DFT results

## clean (0001) surface of ruthenium, C atom (bonded to 3 H and C; one of 3 alike) of intact adsorbed tBuCOOH, coverage 0.99 per nm²
r2SCAN ΔSCF on r2SCAN+rVV10 geometries results
remark: not checked against measurements
initial-state part of the C 1s shift (relative to C bonded to 3 H and C in gaseous tBuCOOH, after adding the adsorbate-free surface's work function): 0.92 eV

## amorphous InGaZnO₄ with a surface OH density of 6.9 nm⁻², C atom (bonded to O, and to O and Ga of the surface) of intact adsorbed CO, coverage 0.86 per nm²
r2SCAN ΔSCF on r2SCAN+rVV10 geometries results
remark: not checked against measurements; one small patch, and a learned potential made the glass; the surface is metastable, as it has a lower form; at best metastable, as a reacted form is lower; a bond of the surface opens
initial-state part of the C 1s shift (relative to C bonded to O in gaseous CO): 0.17 eV

## hydroxylated m-HfO₂(1̄11) with terminal and bridging OH coverages of 2.3 and 2.3 nm⁻², C atom (bonded to 2 O and C) of intact adsorbed tBuCOOH, coverage 0.76 per nm²
r2SCAN ΔSCF on r2SCAN+rVV10 geometries results
remark: not checked against measurements; at best metastable, as a reacted form is lower
initial-state part of the C 1s shift (relative to C bonded to 2 O and C in gaseous tBuCOOH): 0.87 eV

## Mo(110) surface with a 1/2 ML (2×1) oxygen overlayer in threefold sites, C atom (in C6H15O3Si; bonded to 2 H, O and C; one of 3 alike) of reacted Si(OEt)4 (split into C6H15O3Si (on Mo and O) and C2H5O (on Mo)), coverage 0.89 per nm²
r2SCAN ΔSCF on r2SCAN+rVV10 geometries results
remark: not checked against measurements; other products may be lower
initial-state part of the C 1s shift (relative to C bonded to 2 H, O and C in gaseous Si(OEt)4, after adding the adsorbate-free surface's work function): 1.40 eV

## pristine TiN(100), C atom (bonded to 3 H and N; one of 2 alike) of intact adsorbed SiMe3(NMe2), coverage 0.86 per nm²
r2SCAN ΔSCF on r2SCAN+rVV10 geometries results
remark: not checked against measurements
initial-state part of the C 1s shift (relative to C bonded to 3 H and N in gaseous SiMe3(NMe2), after adding the adsorbate-free surface's work function): 0.84 eV

## clean (0001) surface of cobalt, C atom (in C4H10Al; bonded to 2 H, C and Al; C-C 1.53 Å, C-Al 1.98 Å) of reacted AlEt3 (split into C4H10Al (on Co) and C2H5 (on Co)), coverage 1.19 per nm²
r2SCAN ΔSCF on r2SCAN+rVV10 geometries results
remark: not checked against measurements; other products may be lower
initial-state part of the C 1s shift (relative to C bonded to 2 H, C and Al in gaseous AlEt3, after adding the adsorbate-free surface's work function): 1.10 eV

## Si(100)-(2×1), with one H on each dimer atom, C atom (in COS; bonded to O and S, and to Si of the surface) of reacted COS (inserted into a surface Si-Si bond), coverage 0.85 per nm²
r2SCAN ΔSCF on r2SCAN+rVV10 geometries results
remark: not checked against measurements; other products may be lower
initial-state part of the C 1s shift (relative to C bonded to O and S in gaseous COS): -1.16 eV

## dried a-SiO₂ with strained, exposed Si atoms and 1.4 free OH groups per nm², C atom (bonded to 3 H and C; C-C 1.48 Å) of intact adsorbed acetone, coverage 0.69 per nm²
r2SCAN ΔSCF on r2SCAN+rVV10 geometries results
remark: not checked against measurements; one small patch, and a learned potential made the glass; the surface is metastable, as it has a lower form; at best metastable, as a reacted form is lower
initial-state part of the C 1s shift (relative to C bonded to 3 H and C in gaseous acetone): 2.09 eV

## clean (111) surface of copper, C atom (in C5H5Mg; bonded to H, 2 C and Mg; one of 5 alike) of reacted MgCp2 (split into C5H5Mg (on Cu) and C5H5 (on Cu)), coverage 1.14 per nm²
r2SCAN ΔSCF on r2SCAN+rVV10 geometries results
remark: not checked against measurements; other products may be lower
initial-state part of the C 1s shift (relative to C bonded to H, 2 C and Mg in gaseous MgCp2, after adding the adsorbate-free surface's work function): 0.92 eV

## bare (100)-oriented germanium surface with asymmetric dimers in a primitive (2×2) pattern, C atom (bonded to 2 H, C and S) of intact adsorbed EtSH, coverage 0.78 per nm²
r2SCAN ΔSCF on r2SCAN+rVV10 geometries results
remark: not checked against measurements
initial-state part of the C 1s shift (relative to C bonded to 2 H, C and S in gaseous EtSH): 1.24 eV

## amorphous Al₂O₃ with a surface OH density of 7.2 nm⁻², C atom (in a molecule with no bond to the surface; bonded to 2 O and C) of intact adsorbed CF3COOH, coverage 0.90 per nm²
r2SCAN ΔSCF on r2SCAN+rVV10 geometries results
remark: not checked against measurements; one small patch, and a learned potential made the glass; the surface is metastable, as it has a lower form; at best metastable, as a reacted form is lower
initial-state part of the C 1s shift (relative to C bonded to 2 O and C in gaseous CF3COOH): -0.30 eV

## hydroxylated monoclinic ZrO₂(1̄11) surface (4.5 bridging OH/nm²), C atom (in C2H3O2; bonded to 2 O and C) of reacted acetic acid (split into C2H3O2 (on Zr) and H (on O)), coverage 0.75 per nm²
r2SCAN ΔSCF on r2SCAN+rVV10 geometries results
remark: not checked against measurements; other products may be lower
initial-state part of the C 1s shift (relative to C bonded to 2 O and C in gaseous AcOH): 0.06 eV

## clean (111) surface of rhodium, C atom (bonded to 3 H and Si; one of 3 alike) of intact adsorbed SiMe3Cl, coverage 1.01 per nm²
r2SCAN ΔSCF on r2SCAN+rVV10 geometries results
remark: not checked against measurements; at best metastable, as a reacted form is lower
initial-state part of the C 1s shift (relative to C bonded to 3 H and Si in gaseous SiMe3Cl, after adding the adsorbate-free surface's work function): 1.11 eV

## bare NiAl(110), C atom (bonded to 3 H and C; 3.7 Å above the adsorbate-free surface's top heavy atom) of intact adsorbed iPrOH, coverage 1.08 per nm²
r2SCAN ΔSCF on r2SCAN+rVV10 geometries results
remark: not checked against measurements
initial-state part of the C 1s shift (relative to C bonded to 3 H and C in gaseous iPrOH, after adding the adsorbate-free surface's work function): 1.23 eV